First-principles data

We ran r²SCAN ΔSCF on r²SCAN+rVV10 geometries on a surface Ir atom (bonded to 9 Ir, and to As of the adsorbate; 1.2 Å below the adsorbate-free surface's top heavy atom) beside intact adsorbed AsH3 on Ir(111), with a quarter layer of O in fcc hollows (2×2) (coverage 0.98 per nm²) (remark: its lab check passed, but had no case like this) and found that its Ir 4f7/2 binding energy (referenced to the Fermi level, calibrated to one measured line) is 60.52 eV, its Ir 4f7/2 chemical shift referenced to the substrate's own Ir 4f7/2 line is -0.29 eV, its initial-state part of BE(Ir 4f7/2) − BE(substrate Ir 4f7/2) is -0.48 eV and its ΔBE_final(Ir 4f7/2) vs. substrate peak is 0.19 eV.